| compound | space group | theory | mean atomic volume [Å³ per atom] |
|---|---|---|---|
| Zn3SeTe2 | F222 | Stillinger-Weber (force field) | 26.5 |